DFT results

Q: What does r2SCAN+rVV10 give for the band of the C-C stretch of CH2 bonded to two C (mixed with the bend of CH bonded to two C and Ir; rock of CH2 bonded to two C; the 3rd highest in wavenumber of 4 such; one mode per cell) at the reacting site after the step O-H* + Ir(EtCp)(cod) → O-Ir(cod)* + EtCpH (cod = 1,5-cyclooctadiene) on α-cristobalite SiO$_{2}$(101) with a single-silanol density of 4.9 nm⁻² (slab model with a cell area of 1.6 nm²) (remark: not checked against measurements; the product may have lower forms)?
A: The per-cell infrared absorption intensity for light polarized normal to the surface is 1.4 km/mol.